First-principles data

[DFT (r2SCAN)] Bi2 Ir1 O6 Sr1 (P21/c, No. 14): sizes of spin moments (with spin-orbit coupling, Ir) = 0.35 μB
[r2SCAN+rVV10 shifted to the HSE06 gap] Au1 O4 S1 (P-1, No. 2): direct absorption at 589 nm = 13 per μm
[r2SCAN+rVV10] MgGeO3(010) (C2/c)/BiScO3(010) (Cc) interface: work of separation = 0.95 J/m², interface dipole = 1.35 eV
[DFT (r2SCAN)] a-Co–Zr (82 at.% Co and 18 at.% Zr) (remark: a learned potential made the glass; the density missed its lab check): mean coordination by solid-angle shells = 12.430, mean bond length by solid-angle shells = 2.63 Å
[r2SCAN with HSE06 band edges] Nd1 O6 Sr2 Ta1 (P21/c, No. 14), substitutional W on the Ta site (remark: further charges may be stable; 4f levels left out): transition level above valence band (+1/0) = 4.14 eV, transition level below conduction band (+1/0) = 1.13 eV, transition level above valence band (0/-1) = 4.59 eV, transition level below conduction band (0/-1) = 0.68 eV, transition level above valence band (-1/-2) = 5.06 eV, transition level below conduction band (-1/-2) = 0.21 eV
[DFT (r2SCAN)] Sr4ZnAl (P4/mmm): resistivity times mean free path along worst axis = 68.5 ×10⁻¹⁶ Ω m²
[r2SCAN+rVV10 shifted to the HSE06 gap] K2CuAuCl6 (I4/mmm): direct absorption at 589 nm = 37 per μm
[DFT (r2SCAN)] La3ZnAlS7 (P63) (remark: signs depend on the cell's orientation): second-harmonic coefficient (d33) = 1.35 pm/V
[r2SCAN with spin–orbit coupling] Cs1 F6 Fe3 O6 Se2 (P-3m1, No. 164): magnetic anisotropy constant = -0.049 MJ/m³, magnetic anisotropy energy = -0.028 meV per magnetic atom
[r2SCAN+rVV10] Si(111) (Fd-3m)/CaIr2P2(0001) (P3221) interface: work of separation = 2.66 J/m², interface dipole = 0.23 eV
[DFT (r2SCAN)] B6 Ba2 O12 Pb1 (R-3c, No. 167), at 300 kelvin: frequency below which heat is carried (50%) = 37 cm-1, frequency below which heat is carried (90%) = 103 cm-1
[DFT (r2SCAN)] a-Co–Y–W (75 at.% Co, 20 at.% Y and 5 at.% W) (remark: a learned potential made the glass; the density missed its lab check): mean coordination by solid-angle shells = 12.085, mean bond length by solid-angle shells = 2.735 Å
[r2SCAN+rVV10] C16H6O10Ti2 (I4122, No. 98), at 300 kelvin: lattice thermal conductivity in 100 nm grains = 1.1 W/(m K), lattice thermal diffusivity = 1.3 mm²/s, heat capacity weighted anharmonic linewidth percent of frequency = 2.0
[r2SCAN+rVV10 with HSE06 band edges] Bi2In4S9(001) (P21/m)/Bi2Te3(0001) (R-3m) stack: valence offset (film less substrate) = -0.83 eV, conduction offset (film less substrate) = 1.26 eV
[DFT (r2SCAN)] Fe2Ni2Ir (C2/m): field gradient Vzz (Ir) = -5.13 ×10²¹ V/m², field gradient's asymmetry (Ir) = 0.54, quadrupole coupling size (Ir) = 101 MHz, highest NQR line (Ir) = 53.1 MHz
[DFT (r2SCAN)] Ge6 La2 Pt1 (C2/m, No. 12): field gradient Vzz (Pt) = -9.09 ×10²¹ V/m², field gradient's asymmetry (Pt) = 0.29